First-principles data

The antiphase domain boundary on (110) in InSb (indium monoantimonide) [No. 216] (offset in-plane from the ideal structure, fixed normal stress giving 3% compressive strain along the normal, incl. work against it) was studied in PBEsol on r2SCAN geometries (remark: not checked against measurements), where its fault energy per unit area equals 195 mJ/m². Within r2SCAN meta-GGA, the intrinsic stacking fault on (111) in Pt [Fm-3m] (under 2% compressive biaxial strain in the plane) (remark: not checked against measurements) is found to have a fault energy per unit area of 242 mJ/m². Within PBEsol on r2SCAN geometries, the single Shockley stacking fault (4,2) on (0001) in SiC [P63mc] (6H polytype, Zhdanov numbers counted towards the Si face, under 2% compressive biaxial strain in the plane) (remark: not checked against measurements) is found to have a fault energy per unit area of 3.3 mJ/m². Within PBEsol on r2SCAN geometries, the antiphase domain boundary on (110) in NiAl (nickel monoaluminide) [No. 221] (displacement vector 1/2[1-11], after lateral sliding from the ideal structure, 3% compressive strain normal to the plane, including work against that constant stress) (remark: the same calculation in r2SCAN missed its lab check) is found to have a fault energy per unit area of 609 mJ/m². The intrinsic stacking fault (ISF) on (111) in BN (boron nitride) [No. 216] (p = 2×10²⁰ cm⁻³) was studied in r2SCAN meta-GGA (remark: not checked against measurements), where its fault energy per unit area equals 206 mJ/m². The extrinsic-type stacking fault on the (0001) plane of Ge (germanium) [No. 194] was studied in r2SCAN meta-GGA (remark: not checked against measurements), where its fault energy per unit area equals -125 mJ/m² and its unrelaxed fault energy equals -120 mJ/m². The intrinsic stacking fault (ISF) on (111) in AlAs (aluminium arsenide) [No. 216] (n = 2×10²⁰ cm⁻³) was studied in LDA on r2SCAN geometries (remark: not checked against measurements), where its fault energy per unit area equals 25.2 mJ/m². The I2 stacking fault on (0001) in Ru (elemental ruthenium) [No. 194] (2% biaxial tensile strain in the plane) was studied in LDA on r2SCAN geometries (remark: not checked against measurements), where its fault energy per unit area equals 746 mJ/m². the I2 stacking fault on (0001) in a random wurtzite Ga0.917B0.083N alloy (segregation-free) was studied in HSE06 on r2SCAN geometries (remark: the same calculation in r2SCAN missed its lab check; one plane may not have kept its fault), where its stacking-fault energy γSF equals 51.9 mJ/m². The inversion domain boundary of the type IDB* on (10-10) in GaN [P63mc] (with 2×10²⁰ free electrons per cm³) was studied in r2SCAN meta-GGA (remark: not checked against measurements), where its fault energy per unit area equals 324 mJ/m². The coherent twin boundary on (111) in Pd [Fm-3m] (under 2% compressive biaxial strain in the plane) was studied in PBEsol on r2SCAN geometries (remark: not checked against measurements), where its fault energy per unit area equals 66.5 mJ/m². Within LDA on r2SCAN geometries, the (10-11) coherent twin boundary in Hf (hafnium metal) [No. 194] (remark: not checked against measurements) is found to have a fault energy per unit area of 155 mJ/m². The antiphase domain boundary on (110) in ZnSe (zinc monoselenide) [No. 216] (laterally shifted from the ideal geometry, n = 10×10²⁰ cm⁻³) was studied in HSE06 on r2SCAN geometries (remark: not checked against measurements; the cell has little or no gap), where its fault energy per unit area equals 770 mJ/m². Within HSE06 on r2SCAN geometries, the coherent twin boundary on (111) in GaP [F-43m] (a rotation twin, with 10×10²⁰ free electrons per cm³) (remark: not checked against measurements; the cell has little or no gap) is found to have a fault energy per unit area of 15.4 mJ/m². Within PBEsol on r2SCAN geometries, the I2 stacking fault on the (0001) plane of a chemically disordered hcp Ti0.5Zr0.5 alloy (segregation-free) (remark: the same calculation in r2SCAN missed its lab check) is found to have a stacking-fault energy γSF of 193 mJ/m². Within PBEsol on r2SCAN geometries, the coherent twin on (111) whose composition plane is a cation layer in ScN (scandium(III) nitride) [No. 225] (remark: not checked against measurements) is found to have a fault energy per unit area of 875 mJ/m². The extrinsic-type stacking fault on the (111) plane of AlN (aluminium nitride) [No. 216] was studied in r2SCAN meta-GGA (remark: not checked against measurements), where its fault energy per unit area equals -168 mJ/m² and its unrelaxed fault energy equals -160 mJ/m². The intrinsic stacking fault on (111) in InAs [F-43m] (with 2×10²⁰ free holes per cm³) was studied in LDA on r2SCAN geometries (remark: not checked against measurements), where its fault energy per unit area equals 34.9 mJ/m². The I1 stacking fault on (0001) in Os (osmium) [No. 194] (2% biaxial compressive strain in the plane) was studied in LDA on r2SCAN geometries (remark: not checked against measurements), where its fault energy per unit area equals 374 mJ/m². The 3-layer microtwin on (111) in ZnTe (zinc telluride) [No. 216] (both boundaries taken together) was studied in HSE06 on r2SCAN geometries (remark: not checked against measurements), where its fault energy per unit area equals 17.2 mJ/m². The I2 stacking fault on (0001) in InN (indium mononitride) [No. 186] (2% biaxial tensile strain in the plane) was studied in PBEsol on r2SCAN geometries (remark: not checked against measurements), where its fault energy per unit area equals 92.5 mJ/m². Within LDA on r2SCAN geometries, the antiphase boundary on (110) in InP [F-43m] (after sliding sideways from the ideal structure, under 3% tensile strain along the plane's normal, counting the work against that constant stress) (remark: not checked against measurements) is found to have a fault energy per unit area of 380 mJ/m². Within PBEsol on r2SCAN geometries, the twin lamella three spacings thick on (111) in BAs [F-43m] (both faces together) (remark: not checked against measurements) is found to have a fault energy per unit area of 0.8 mJ/m². Within LDA on r2SCAN geometries, the antiphase domain boundary on (110) in GaAs (gallium monoarsenide) [No. 216] (laterally shifted from the ideal geometry, n = 10×10²⁰ cm⁻³) (remark: not checked against measurements) is found to have a fault energy per unit area of 399 mJ/m². The antiphase domain boundary on (110) in IrAl [No. 221] (1/2[1-11] shift, after a sideways translation away from the ideal geometry) was studied in RPBE on r2SCAN geometries (remark: the same calculation in r2SCAN missed its lab check), where its fault energy per unit area equals 437 mJ/m². Within r2SCAN meta-GGA, the T2 (I3) stacking fault on (0001) in Si (elemental silicon) [No. 194] (remark: not checked against measurements) is found to have a fault energy per unit area of -84.1 mJ/m² and an unrelaxed fault energy of -79.3 mJ/m². Within r2SCAN meta-GGA, the I2 stacking fault on the (0001) plane of a chemically disordered hcp Ru0.667W0.333 alloy (segregation-free) (remark: this method missed its lab check) is found to have a stacking-fault energy γSF of 287 mJ/m². Within LDA on r2SCAN geometries, the coherent twin boundary through the anions on (111) in HfC [Fm-3m] (remark: not checked against measurements) is found to have a fault energy per unit area of 1994 mJ/m². Within r2SCAN meta-GGA, the I2 stacking fault on the (0001) plane of a chemically disordered hcp Ru0.833Rh0.167 alloy (segregation-free) (remark: this method missed its lab check) is found to have a stacking-fault energy γSF of 518 mJ/m². The I2 stacking fault on (0001) in Ti (titanium) [No. 194] (2% biaxial tensile strain in the plane) was studied in r2SCAN meta-GGA (remark: not checked against measurements), where its fault energy per unit area equals 364 mJ/m². Within RPBE on r2SCAN geometries, the intrinsic stacking fault on (111) in a random fcc Cu0.917Ga0.083 alloy (without segregation) (remark: the same calculation in r2SCAN missed its lab check) is found to have a stacking-fault energy γSF of 6.1 mJ/m². The (111) coherent twin boundary in ZnS (zinc monosulfide) [No. 216] (rotational twin, εxx = εyy = +2% (x, y in the twin plane)) was studied in r2SCAN meta-GGA (remark: not checked against measurements), where its fault energy per unit area equals 7.8 mJ/m².